Simulation summary

Crystal & Symmetry & Case & Functional & Remark & Result \\
\hline
NbTa4W11 & P-4m2 & substitutional Hf impurity at the W site (site 2 of 7), 9.09% Hf & r2SCAN+SOC & - & density of states within about 0.4 eV of the Fermi level 0.614 states/eV per atom \\
TaMn2S6 & C2/m & neutral Mn vacancy, 27-atom cell & HSE06 hybrid DFT & - & density of states within about 0.4 eV of the Fermi level 0.092 states/eV per atom; spin polarisation near the Fermi level 66.06 %; net spin moment of the cell 14 μB; largest spin moment on one atom 3.349 μB \\
Al5BaMg7 & Cm & neutral interstitial Al, 26-atom cell & rSCAN & - & density of states within about 0.4 eV of the Fermi level 0.383 states/eV per atom \\
CaLaP2Pd5 & P4/mmm & substitutional Sr impurity at the Ca site, 1 in 4 & r2SCAN+SOC & - & density of states within about 0.4 eV of the Fermi level 0.240 states/eV per atom \\
V7Pd & Im-3m & - & DFT (PBEsol) & doubtful: the average over energy may be far from the value at the Fermi level itself, and can even change the other way & density of states within about 0.4 eV of the Fermi level 1.250 states/eV per atom \\
Ag3Ca4Ge & R-3m & substitutional Si impurity at the Ge site, 1 in 4 & r2SCAN+SOC & - & density of states within about 0.4 eV of the Fermi level 0.416 states/eV per atom \\
Al2CNSc6 & I4/mmm & - & DFT-LDA & - & density of states within about 0.4 eV of the Fermi level 0.366 states/eV per atom \\
B4Co2Ti & Immm & - & MS-B86bl & - & density of states within about 0.4 eV of the Fermi level 0.422 states/eV per atom \\
Ca5Ir3O12 & P-62m & - & r2SCAN+rVV10 & - & density of states within about 0.4 eV of the Fermi level 0.515 states/eV per atom \\
Sb2Ti8Zn & C2/m & - & r2SCAN meta-GGA & - & density of states within about 0.4 eV of the Fermi level 1.039 states/eV per atom \\
AlB2-type hafnium diboride & - & substitutional Te impurity at the B site, 1 in 16 & WC & - & density of states within about 0.4 eV of the Fermi level 0.270 states/eV per atom \\
CdPb3Sn2Te6 & Pm & neutral Sn vacancy (site 2 of 2), 24-atom cell & TM & - & density of states within about 0.4 eV of the Fermi level 0.260 states/eV per atom \\
V2Mo2Ge3Si5 & Amm2 & W substituting for V (next to 3 Ge and 7 Si), 1 in 6 & r2SCAN meta-GGA & - & density of states within about 0.4 eV of the Fermi level 0.318 states/eV per atom \\
Au2Hf2In & P42/mnm & - & HSE06 hybrid DFT & - & density of states within about 0.4 eV of the Fermi level 0.420 states/eV per atom \\
Cu4Zn5 & I4/mmm & Cd substituting for Zn (next to 6 Cu and 6 Zn), 1 in 15 & SOGGA & - & density of states within about 0.4 eV of the Fermi level 0.241 states/eV per atom \\
CLaSi2V2 & P4/mmm & substitutional Al impurity at the Si site, 1 in 8 & DFT-LDA & - & density of states within about 0.4 eV of the Fermi level 0.644 states/eV per atom \\
Ge2La6STe3 & P-1 & - & HSE06 hybrid DFT & - & density of states within about 0.4 eV of the Fermi level 0.311 states/eV per atom \\
PtS6Ta2 & C2/m & substitutional Se impurity at the S site (site 2 of 3), 1 in 18 & vdW-DF-cx & - & density of states within about 0.4 eV of the Fermi level 0.133 states/eV per atom \\
rhombohedral elemental antimony & R-3m & Co on a lattice site, 1 in 32 & DFT (PBEsol) & - & density of states within about 0.4 eV of the Fermi level 0.420 states/eV per atom \\
Co2FeZr & C2/m & - & r2SCAN meta-GGA & - & density of states within about 0.4 eV of the Fermi level 0.863 states/eV per atom; spin polarisation near the Fermi level -38.86 %; largest spin moment on one atom 2.785 μB \\
Zr8CN7 & P4/mmm & neutral N vacancy (site 2 of 4), 32-atom cell & rMS-RPBEl & - & density of states within about 0.4 eV of the Fermi level 0.329 states/eV per atom \\
CuMn2S4 & I41/amd & substitutional Zn impurity at the Mn site, 1 in 8 & DFT (PBEsol) & - & density of states within about 0.4 eV of the Fermi level 0.441 states/eV per atom; spin polarisation near the Fermi level -38.22 %; net spin moment of the cell 18.53 μB; largest spin moment on one atom 2.534 μB \\
La4O4Pb3Sn & I4mm & - & rev-vdW-DF2 & doubtful & density of states within about 0.4 eV of the Fermi level 0.277 states/eV per atom \\
Au2AgInSb & P3m1 & neutral Ag-on-Sb antisite, 30-atom cell & DFT (PBEsol) & - & density of states within about 0.4 eV of the Fermi level 0.348 states/eV per atom \\